First-principles data

InGaAl2BP5 in Cm by HSE06 -> ρ_calc 3.478 g/cm^3, average distance from each atom to its closest neighbor 2.231 Å, lattice constant a 19.84 Å, unit-cell parameter b 3.759 Å, c-axis lattice parameter 5.371 Å, lattice parameter β (conventional cell) 105.5 degrees
intermetallic VTi2 in Fd-3m by PBEsol -> ρ_calc 5.160 g/cm^3, average distance from each atom to its closest neighbor 2.702 Å, lattice constant a 7.228 Å, mean Ti-site bond distance (CN = 6) 2.555 Å